Computed values

At the vdW-DF2 level, Co4N (space group Pm-3m) (at 12 GPa) shows a net spin moment of 1.2 μB/atom.
According to LDA (VWN), FeMn₂Pd₂Pt (space group P4mm, No. 99) (+3% [110] uniaxial strain, lateral dimensions fixed) (remark: not the ground state) has a net spin moment of 2.0 μB/atom.
According to AM05, F₆LuV (space group Fm3̄m, No. 225) has a net spin moment of 0.2 μB/atom.
At the PBEsol+U level, FeZn3O4 (space group Amm2) (spins 120° spiral) shows a net spin moment of 0.0 μB/atom.
At the TASK level, Cs₂Li₄O₆Re (space group P3̄m1, No. 164) shows a net spin moment of 0.1 μB/atom.
At the r2SCANh level, S₈TiVZr₂ (space group P3̄m1, No. 164) (external pressure of 2 GPa) shows a net spin moment of 0.1 μB/atom.
According to LDA, Co₄GeLa₂Sb₃ (space group P4̄m2, No. 115) has a net spin moment of 0.2 μB/atom.
At the vdW-DF-cx level, Co₄MnNi (space group P2/m, No. 10) (using the MnCo₄Pd cell parameters) shows a net spin moment of 1.8 μB/atom.
According to vdW-DF-C09, Cl₃CuLi (space group Cmc2₁, No. 36) has a net spin moment of 0.2 μB/atom.
According to HISS, AgCo₃TaTi (space group R3m, No. 160) has a net spin moment of 1.1 μB/atom.
According to optPBE-vdW, Mn2Fe5Ni3 (space group P2/m) (remark: doubtful) has a net spin moment of 0.9 μB/atom.
According to LDA (VWN), CeInZn (space group P6₃/mmc, No. 194) has a net spin moment of 0.2 μB/atom.
At the PBEsol level, CoPd₄Zn (space group P4/mmm, No. 123) (external pressure of 12 GPa) shows a net spin moment of 0.4 μB/atom.
According to r²SCAN, CoFe₃MnPd (space group P3m1, No. 156) (external pressure of 20 GPa) has a net spin moment of 2.3 μB/atom.
According to OFR2, Cd₄Fe₅Mn (space group P4/mmm, No. 123) has a net spin moment of 1.3 μB/atom.
According to HSEsol, CoFe₄Pt₃ (space group C2/m, No. 12) has a net spin moment of 2.0 μB/atom.